crystal & space group & method & remark & net spin moment [μ_B/atom] \\
\hline
strontium scandate (SrSc$_2$O$_4$) & Fd$\bar{3}$m & DFT (r2SCAN) & - & 0.00 \\
Sb3AsTe6 & P21/m & r2SCAN+rVV10 & - & 0.00 \\
YCa$_4$Se$_5$ & I4/mmm & DFT (r2SCAN) & - & 0.00 \\
SnAg$_3$Te$_3$ & R$\bar{3}$ & r2SCAN+rVV10 & - & 0.00 \\
In$_4$P$_6$S$_{18}$ & P2$_1$/c & r2SCAN+rVV10 & - & 0.00 \\
Al2Se3 & Cc & r2SCAN+rVV10 & - & 0.00 \\
AlCd$_2$AgS$_4$ & I$\bar{4}$2m & DFT (r2SCAN) & - & 0.00 \\
Sc$_3$SeS$_2$ & P6$_3$/mmc & DFT (r2SCAN) & - & 0.00 \\
Hg3ZnTe4 & I-42m & hybrid DFT (HSE06) & - & 0.00 \\
CaCu2V2O8 & P21/c & r2SCAN+U & the magnetic order is undecided & 0.00 \\
TiTa3 & Immm & DFT (r2SCAN) & the magnetic order is undecided & 0.00 \\
RbScO2 & P63/mmc & DFT (r2SCAN) & - & 0.00 \\